Calculated properties

Crystal; Space group; System; Theory; Remark; Result
hexagonal HfB2; P6/mmm, hexagonal; vacancy-assisted K migration, Hf-site substitutional–vacancy pair, vacancy also on the Hf site; optB86b-vdW on r2SCAN geometries; "the same calculation in r2SCAN missed its lab check; may not be converged with the cell's size"; activation energy of diffusion at a fixed vacancy concentration 5.85 eV
elementary step Mo(HI)(NH)I* → Mo(NH)I* + HI* on the Mo/N termination of β-Mo2N(001); -; -; RPBE//rev-vdW-DF2; "this method puts whole depositions too far uphill; the program warned about an electronic state"; reaction energy (each species adsorbed separately) -0.13 eV
RuF5* + Al* → RuF4* + AlF* on RuAl(100) (Al termination, precovered with 14.9 Al per nm²); -; cell cross-section 1.07 nm^2; RPBE//rev-vdW-DF2; "the surface itself rearranges; the layer is metastable; the clean surface's value is doubtful; the barrier may be too low, as DFT didn't follow the whole path; further bonds break past the saddle"; energy of the transition state less that on the clean surface, both relative to the gas 0.82 eV
cubic Sc2O3; -; nearest-neighbor N(O)–V(O) pair, charge +1, C1 symmetry, local vibrational mode: the only one, mainly a stretch of Sc-N; r2SCAN meta-GGA; -; "share of the mode's kinetic energy (on the defect's N) 0.66; share of the mode's kinetic energy (on a Sc 2.00 Å from the defect's N) 0.06; angle of the motion from a ⟨100⟩ direction (for the defect's N) 27 degrees"
amorphous In-Ga-Zn oxide (In:Ga:Zn = 2:3:1); -; "O atom (neighbours Ga at 1.86 Å (which has 4 O), Ga at 1.95 Å (5 O), In at 2.16 Å (4 O); 3.64 Å from the defect) at interstitial H (charge -1; as H on metal; nearest metals In at 1.7 Å, Zn at 2.7 Å, Zn at 2.9 Å, Ga at 3.3 Å and Ga at 3.8 Å)"; r2SCAN meta-GGA; "such values missed their lab check; a learned potential made the glass; usually not the lowest form at this charge; includes a lasting rearrangement of the glass"; "quadrupole coupling C_Q of ¹⁷O 6.32 MHz; field-gradient asymmetry η 0.41"
3C-SiC; -; nearest-neighbor Al(Si)–B(C) pair, 3C polytype, charge -1, spin 1/2, about C3v symmetry, nucleus: Al with 3 C at 1.96 Å and 1 B at 2.13 Å, part of the defect, 2.13 Å from the atom with the most spin; r2SCAN on HSE06 geometries; the isotropic part lacks core polarization; "isotropic ²⁷Al hyperfine coupling a 84.4 MHz; axial ²⁷Al hyperfine coupling b (A∥ = a + 2b) 28.2 MHz"
the aqueous conversion of [Co(C2H5O7P2)(H2O)3] (octahedral, quintet, ligand bound by 1 alcohol O and 2 phosphoryl O, protonated at phosphoryl O ×2) to [Co(C2H5O7P2)(H2O)3] (octahedral, singlet, ligand bound by 1 alcohol O and 2 phosphoryl O, protonated at phosphoryl O ×2); -; ligand, in any protonation state: 1-hydroxyethane-1,1-diphosphonate; PBE0-D3(BJ)/SMD//B3LYP-D4 with no outer waters; "not checked against measurements; a ligand is largely a radical, so the oxidation state is only formal"; standard Gibbs energy change at 25 °C 38.0 kJ/mol
Pca2₁ ZrO2 with 12.5% Ce on the cation sites; -; epitaxially strained to the (111) plane of the polar phase at -2% biaxial strain, in its own lowest-energy orientation, single Zr28Ce4O64 SQS; HSE06 on r2SCAN+rVV10 geometries; not checked against measurements; theoretical band gap (counting any defect levels) 3.97 eV
dissociation of adsorbed RhCl into adsorbed Rh and Cl on Rh(100); -; -; r2SCAN+rVV10//rev-vdW-DF2; this method puts whole depositions too far uphill; reaction energy (each species adsorbed separately) -0.38 eV
AlN(0001) with 0.75 F per top-layer Al atom; -; "O atom (bonded to H and C, and to Al of the surface; donating an H bond to F) of intact adsorbed acetic acid, adsorption density 1.00 nm⁻²"; PBEsol ΔSCF on r2SCAN+rVV10 geometries; "its lab check passed, but had no case like this; the slab has an unscreened polarization field; the slab's own field lowers the top's lines by roughly 0.55 eV against the substrate's; a bond of the surface opens"; core-level O 1s binding energy (from the vacuum level of the adsorbate-free surface, calibrated to one measured line) 541.20 eV
rearranged form of bare monoclinic HfO2(001), then modified (added HCl: 0.9 per nm²); -; recoil ejection of Cl from the surface, individual trajectory of chlorine recoiling perpendicularly outward from 0.86 Å below the slab's highest atom, initial kinetic energy 6.909 eV, 2 Cl–Hf bonds to the surface, 0 K, 1.06 nm² cell; r2SCAN molecular dynamics; the fragment may still share charge with the slab where its flight was stopped; "force pulling the Cl back (at 8.71 fs) 1.48 eV/Å; force pulling the Cl back (at 17.71 fs) 1.91 eV/Å; force pulling the Cl back (at 26.71 fs) 1.87 eV/Å; force pulling the Cl back (at 37.21 fs) 1.71 eV/Å; force pulling the Cl back (at 49.21 fs) 1.38 eV/Å; force pulling the Cl back (at 62.71 fs) 1.10 eV/Å"
gas-phase addition Mo((CH3)3CN)2Cl2 + BH3 → MoH(BH2NC(CH3)3)((CH3)3CN)Cl2; -; -; ωB97M-V//ωB97X-D3(BJ); not checked against measurements; transition-state enthalpy at 298 K (relative to the separated reactants, singlet path, step 2 of 2) -93.0 kJ/mol
Mo(C6H6)(CO)3* → Mo(cyclo[CCHCHCHCHCH])(CO)3* + H* on CO-precovered Mo(110) (9.1 CO/nm²); -; cell cross-section 1.75 nm^2; harmonic transition-state theory on r2SCAN+rVV10//rev-vdW-DF2; "the same calculation in rev-vdW-DF2 missed its lab check on clean surfaces' barriers; the barrier may be too high, as the path starts above the reactants' lowest state; any barrier to entering the layer is left out; may be too fast, as any rise to the separated fragments isn't counted"; log10 of the reaction probability per collision from the gas (300 °C, if the layer doesn't block it) 0.0
wurtzite ZnO; P63mc; Rh on Zn's site, charge +1, spin 1, about C3v symmetry, nucleus: Zn with 4 O at 1.96 to 1.97 Å, 3.34 Å from the atom with the most spin, mean of 6 alike; PBEsol on HSE06 geometries; -; "quadrupole coupling eQVzz/h of ⁶⁷Zn 6.78 MHz; net spin on the atom (in its Voronoi cell) 0.013 electrons"
chlorine ingress at the (111) face of copper; -; 2.0 Cl atoms/nm², from the most stable surface site to the most stable site 2.15–4.3 Å below the surface; RPBE on rescaled rev-vdW-DF2 geometries; "not checked against measurements; a whole plane shifted sideways, so it may depend on the slab's size; the saddle leads to a state with a displaced host atom"; overall barrier (without zero-point energy) 4.68 eV
Si(111)-F surface with 6.9 nm⁻² of additional adsorbed F on top of one F per top Si atom; -; removal of one surface atom as SiF3(g), 1.15 nm^2 surface supercell; HSE06//r2SCAN+rVV10; "not checked against measurements; a rebuilt layer, which a real surface needn't reach; an upper bound"; removal energy (at the easiest site found, with any ligands taken from the surface) 2.18 eV
cubic Al2MgO4; Fd-3m, cubic; spinel, uniaxial-stress tension along [100]; RPBE; -; true tensile stress (at 15% tensile strain) 18.0 GPa
SiO2 on Si3N4; -; "Si atom (bonded to 3 N at 1.60 to 1.68 Å; 2.1 Å from the defect's centre; 6.6 Å into the amorphous Si3N4 from the interface) at an N vacancy (charge 0; spin moment 1 μB; 6.2 Å into the amorphous Si3N4 from the interface) in a stack"; PBEsol ΔSCF on HSE06 geometries; "atoms' shifts narrowly missed their lab check; one small model of the interface; the frozen core made Si's shifts 12% too large in test molecules"; "initial-state part of the Si 2p shift (relative to the same atom without the defect) -0.39 eV; final-state (screening) part of the Si 2p shift (relative to the same atom without the defect) -0.13 eV"
2H-MoS2; -; nearest-neighbor N(S)–Ta(Mo) pair, 2H phase, experimental lattice parameters, -1 charge state, Cs symmetry; r2SCAN meta-GGA; -; "mean distance from N to 2 Mo neighbours (for the defect's N) 2.008 Å; net spin moment 1 μB"
O vacancy with added F near the interface of nitrided SiO2 on the polar faces of 4H-SiC; -; 0.6 Å deep in nitrided amorphous SiO2, counted from interface 2 (C face (000-1) of 4H-SiC); HSE06 hybrid DFT; "one site in one model; its depth differs with its charge"; "net spin moment (charge state -1) 0.00 μB; length of the F atom's shortest bond, to Si (charge state -1) 1.591 Å; intrinsic atomic orbital (IAO) charge of the F atom (charge state -1) -0.55 e"
a-Al2O3/a-SiO2 stack; -; "O atom (bonded to 3 Al at 1.74 to 1.85 Å; 4.5 Å from the defect's centre; 5.3 Å into the amorphous Al2O3 from the interface) at an O vacancy (charge 0; 3.7 Å into the amorphous Al2O3 from the interface) in a stack"; PBEsol ΔSCF on HSE06 geometries; "atoms' shifts narrowly missed their lab check; one small model of the interface"; "core-level O 1s binding-energy shift (relative to the same atom without the defect) -0.02 eV; initial-state part of the O 1s shift (relative to the same atom without the defect) -0.03 eV; final-state (screening) part of the O 1s shift (relative to the same atom without the defect) 0.01 eV"
monoclinic ZrO2; P21/c; Pd on Zr's site, charge -3, spin 1/2, about C1 symmetry, nucleus: O with 3 Zr at 2.12 to 2.17 Å and 1 Pd at 2.26 Å, 2.26 Å from the atom with the most spin; r2SCAN on HSE06 geometries; -; net spin on the atom (in its Voronoi cell) 0.076 electrons
pristine (100) face of TiN; -; ordered monolayer of the phosphonic acid C6H2F5O3P (R-PO(OH)2 → RPO3H* + ½ H2, R = pentafluorophenyl), molecules packed at 3.2 per nm², 2 to a cell; rev-vdW-DF2; this kind of calculation missed its lab check; monolayer thickness (from the uncoated surface's top atom to the molecules', not counting H) 7.9 Å
diamond (C); -; Zr(C) defect, lowest-energy configuration for each charge state; DD-r2SCAN; -; "lowest principal value of the elastic dipole (positive if it expands the crystal) (charge -1, Fermi level at the valence band top) 45.3 eV; middle principal value of the elastic dipole (positive if it expands the crystal) (charge -1, Fermi level at the valence band top) 45.3 eV; highest principal value of the elastic dipole (positive if it expands the crystal) (charge -1, Fermi level at the valence band top) 55.5 eV"
alpha-quartz SiO2; P3221, trigonal; nearest-neighbor Mg(Si)–P(Si) pair, total magnetic moment 0 μB for q = +1 and 1 μB for q = 0, metastable configuration at q = 0; r2SCAN meta-GGA; "it has rearranged away from the named sites; the spin is unsure; one charge would lose its carrier to a band; such values missed their lab check"; relaxation energy (charge 0, from the geometry of charge +1) 5.34 eV
Ge; Fd-3m; ordered alloy with C on 1 of 16 Ge sites, neutral Ge15C cell of symmetry F-43m, in shear on (111) along [11-2], other stresses relaxed; r2SCAN meta-GGA; -; "volume change (at 1.4% shear strain) 0.1 %; volume change (at 3.5% shear strain) 0.1 %; volume change (at 7% shear strain) 0.1 %; volume change (at 10.5% shear strain) -0.1 %; volume change (at 14% shear strain) -0.3 %; volume change (at 17.5% shear strain) -0.5 %"
gaseous MnCp(CO)(OH2); -; name: aqua(carbonyl)(cyclopentadienyl)manganese; ωB97M-V//ωB97X-D3(BJ); "not checked against measurements; a ground state's spin is unsure"; "vertical ionization energy 6.03 eV; adiabatic ionization energy 5.43 eV"
rearranged form of fluorinated hexagonal La2O3(0001), with F, after replacing 3.3 O per nm² by 2 F each; -; removal of one surface atom as LaF3(g), 1.20 nm² cell; r2SCAN+rVV10; "not checked against measurements; a rebuilt layer, which a real surface needn't reach; an upper bound; the slab may be too thin"; removal energy (at the easiest site found, with any ligands taken from the surface) 5.48 eV
wurtzite GaN; -; Rh(Ga) defect, charge +1, spin 1/2, about C1 symmetry, nucleus: Ga with 4 N at 1.93 to 1.97 Å, 3.19 Å from the atom with the most spin; r2SCAN on HSE06 geometries; -; "quadrupole coupling eQVzz/h of ⁶⁹Ga 11.1 MHz; net spin on the atom (in its Voronoi cell) -0.001 electrons"
low-density amorphous structure of InGaZnO4 at 5.24 grams per cubic centimetre; -; "O atom (neighbours Ga at 2.05 Å (which has 5 O), In at 2.16 Å (5 O), In at 2.21 Å (4 O), In at 2.23 Å (5 O); 2.44 Å from the defect) at an O vacancy (charge 0; the missing O was bonded to 2 In and 1 Ga; nearest metals In at 2.4 Å, In at 2.5 Å, Ga at 3.1 Å, Ga at 3.4 Å and In at 3.5 Å), 1 eV broadening, energies calibrated against the measured ZnO peak"; LAK with a full core hole on r2SCAN geometries; "such values missed their lab check; a learned potential made the glass"; "onset of the O K-edge absorption (where the cross-section reaches 0.25 Mb) 531.78 eV; centroid of the O K-edge absorption (over 528 to 548 eV) 538.25 eV; peak energy of the O K-edge absorption (1st of 3 peaks) 533.6 eV; peak energy of the O K-edge absorption (2nd of 3 peaks) 537.0 eV; peak energy of the O K-edge absorption (3rd of 3 peaks) 542.2 eV"
In2O3 (amorphous); -; "O atom (bonded to 4 In; 2.82 Å from the defect) at an O vacancy with one H 2.8 Å away (charge -1; as H on metal; the missing O was bonded to 4 In; the metals nearest to the vacant site are In at 1.8 Å, In at 2.1 Å, In at 2.1 Å, In at 2.6 Å and In at 3.7 Å)"; r2SCAN meta-GGA; "such values missed their lab check; a learned potential made the glass; it may ionize in a larger cell; metals trap two of the electrons, and in HSE06 such forms are almost never as stable as charge +1"; "quadrupole coupling C_Q of ¹⁷O 1.97 MHz; field-gradient asymmetry η 0.48"
hexagonal Ru; P63/mmc, hexagonal; cleavage through a sheet of Pb on Ru sites in the (0001) plane, 3.95 Pb atoms/nm² (1 per 4 primitive surface cells), charge-neutral supercell, cleaved between atomic layers 2.13 Å apart; r2SCAN+rVV10 on r2SCAN geometries; "the same calculation in r2SCAN missed its lab check; r2SCAN probably overstates the clean faces' magnetism"; "change in the relaxed work of separation per Pb atom (its segregation energy from the crystal to the new surface, negative if it embrittles) -3.57 eV; relative change in the relaxed work of separation (from the pure crystal's) -34.6 %"